Crystal, Symmetry, System, Method, Remark, Result
Ga6N5Sb, #6, "neutral O interstitial (O_i), 24 atoms/cell", r2SCAN meta-GGA, -, density of states N(E) averaged over approximately E_F ± 0.4 eV 0.089 states/eV per atom
NaKRbSb, #164, "(10-10)-oriented surface, 4.9 Å thick layer", MS1, -, ionization potential (IP) 1.78 eV
Al4Ti2Sc, #139, "Ti-site Zr (Zr_Ti), 1 of 8 replaced", r2SCAN meta-GGA, -, a-axis lattice constant 6.762 Å; c lattice constant 5.431 Å; mean dopant-site bond length (CN = 10) 2.831 Å; relative change in volume per atom 1.722 %
MgSn5, P-62m, "neutral Sn-on-Mg antisite, 36-atom cell, Mg-rich", HSE06 hybrid DFT, doubtful: it includes the strain energy of another functional's geometry, formation enthalpy 0.32 eV
Ge6SSe3Te2, #156, -, MS2, -, computed largest eigenvalue gap in the neighborhood of the Fermi level 0.469 eV; computed energy gap between occupied and unoccupied states 0.469 eV
SnHf2S6, #162, "two-dimensional (2D) nanosheet, thickness of 2 layers", HSE12s, -, computed band-gap energy 1.65 eV
Al2GaCuRh2Hf3, #8, "neutral Hf vacancy (V_Hf) (site 2 of 2), 27 atoms/cell", r2SCAN+SOC, -, density of states N(E) averaged over approximately E_F ± 0.4 eV 0.454 states/eV per atom
TiIn2CaO6, #146, "neutral Ca interstitial (Ca_i), 40 atoms/cell", r2SCAN+D3(BJ), -, M_tot per cell 1.926 Bohr magnetons; largest local spin magnetic moment μ_spin 0.670 Bohr magnetons
Bi2Ti, #70, -, DFT (PBEsol), -, bulk modulus B 82 GPa
AlMn2Si, #139, -, PBEsol+DMFT, -, largest long-lived d-shell local moment in the paramagnetic state 2.064 Bohr magnetons; largest instantaneous d-shell magnetic moment 2.643 Bohr magnetons
Ga4In2P5Sb, #8, "Ga-site Pb (Pb_Ga) (site 4 of 4), 1 of 12 replaced", HSE06 hybrid DFT, -, computed largest eigenvalue gap in the neighborhood of the Fermi level 0.497 eV; computed energy gap between occupied and unoccupied states 0.000 eV
CrLaS3, #62, "(001)-oriented surface, 19.4 Å thick layer", r2SCAN+rVV10, -, magnetic moment 0.60 Bohr magnetons per atom